Calculated properties

When a neutral Si self-interstitial in GeSi₂O₆ (C2, monoclinic) (supercell size: 36 atoms, reference: pure elements) is calculated with PBE+D3 (remark: doubtful: it includes the strain energy of another functional's geometry), the energy of formation is 2.04 eV.